| compound | case | theory | remark | result |
|---|---|---|---|---|
| amorphous SiO2 with a surface OH density of 4.1 nm⁻² | band of the rock of CH3 bonded to Si (mixed with the torsion of OH bonded to Si; the 2nd highest in wavenumber of 3 such; one mode per cell) at the reacting site after the step O-H* + SiMe3(OMe) → O-SiMe2(OMe)* + CH4, 1.5 nm² cell | r2SCAN+rVV10 | such values missed their lab check in r2SCAN+rVV10; one small patch, and a learned potential made the glass; the product may have lower forms | wave number (harmonic) 753 cm⁻¹ |
| β-Si3N4(0001) with OH and NH coverages of 6.0 and 6.0 nm⁻² | band of the rock of CH3 bonded to N (the 2nd highest in wavenumber of 3 such; 3 modes per cell) at the reacting site after the step O-H* + Hf(NMe2)4 → O-Hf(NMe2)3* + HNMe2, 1.5 nm² cell | r2SCAN+rVV10 | such values missed their lab check in r2SCAN+rVV10; the product may have lower forms | intensity-weighted harmonic frequency ΣI_iω_i/ΣI_i 1151 cm⁻¹; harmonic frequency with H replaced by D 924 cm⁻¹ |